Calculated properties

With DFT (PBEsol), we obtain for the band of the antisymmetric N-C stretch of CH3 bonded to N (the lower in wavenumber of 2 such; one mode per cell) at the reacting site after the step SiMe2(NMe2)2 → SiMe2(NMe2)* + NMe2* on bare α-Al2O3(0001) (1.4 nm² cell) (remark: such values missed their lab check in r2SCAN+rVV10; other bonds also changed, which the equation doesn't show; the product may have lower forms) a harmonic wavenumber of 1017 1/cm.
With r2SCAN+rVV10, we obtain for a gain peak (mostly the O-H stretch of OH bonded to Si) in the infrared difference spectrum (after less before, reacting groups only, field normal to the surface, 20 cm-1 line width) of the step O-H* + SiMe3(OMe) → O-SiMe2(OMe)* + CH4 on α-cristobalite SiO2(101) slab bearing 4.9 single silanols (≡Si-OH) per square nanometer of surface (1.6 nm² surface cell) (remark: such values missed their lab check in r2SCAN+rVV10; the product may have lower forms) a harmonic wavenumber of 3794 1/cm.
Calculations on the band of the rock of CH3 bonded to Si (the highest in wavenumber of 3 such; 3 modes per cell) at the reacting site after the step O-H* + SiMe3(NMe2) → O-SiMe3* + HNMe2 on GaAs(110) with all Ga on-top sites singly occupied by OH and all As on-top sites by H (1.4 nm² surface cell) with rev-vdW-DF2 (remark: the product may have lower forms) yield an ω_harm (intensity-weighted mean) of 835 1/cm.
Calculations on a nitrogen-on-sulfur substitution adjacent to a phosphorus-on-sulfur substitution (NS–PS) in molybdenite (molybdenum disulfide) (P63/mmc) (2H polytype, at the measured lattice, charge 0, C3v symmetry, local vibrational mode: the 2nd highest of 2) with r2SCAN meta-GGA (remark: the structure may be metastable in r2SCAN) yield a harmonic wavenumber of 530 1/cm and a harmonic LVM frequency (defect nitrogen as ¹⁵N instead of ¹⁴N) of 518 1/cm.
Calculations on the band of the antisymmetric Si-C stretch of CH3 bonded to Si (mixed with the rock of CH3 bonded to Si; one mode per cell) at the reacting site after the step O-H* + SiMe3(NMe2) → O-SiMe3* + HNMe2 on hydroxylated m-ZrO2(001) (7.5 μ-OH per nm²) (1.1 nm² surface cell) with rev-vdW-DF2 (remark: such values missed their lab check in r2SCAN+rVV10; the product may have lower forms) yield a harmonic wavenumber of 668 1/cm.
Calculations on the band of the antisymmetric N-H stretch of NH2 bonded to two Rh (2 modes per cell) at the reacting site after the step N2H4 → NH2* + NH2* (N2H4 dissociates at its N-N bond) on bare (111)-oriented Rh (1.0 nm² surface cell) with r2SCAN+rVV10 (remark: such values missed their lab check in r2SCAN+rVV10; the product may have lower forms) yield an ω_harm (intensity-weighted mean) of 3495 1/cm, a 0→1 transition wavenumber (Morse oscillator estimate) of 3326 1/cm and a harmonic wavenumber after deuteration (H → D) of 2577 1/cm.
Calculations on the band of the Si-H stretch of SiH bonded to three Si (2 modes per cell) at the reacting site after the step SiH2Cl2(g) → SiH2Cl* + Cl* (at two bonded surface atoms (bare Si and bare Ge)) on (110)-oriented silicon with hydrogen surface termination outside the reaction site (1.3 nm² surface cell) with DFT (PBEsol) (remark: the product may have lower forms) yield an ω_harm (intensity-weighted mean) of 2110 1/cm.
Calculations on a substitutional aluminum dopant adjacent to a substitutional carbon dopant (AlGe–CGe) in diamond-cubic germanium (at the measured lattice, charge -1, C3v symmetry, local vibrational mode: the highest of 4, mainly a stretch of Al-C) with DFT (PBEsol) yield a harmonic wavenumber for a supercell of 64 lattice sites with single-k-point sampling of 588 1/cm.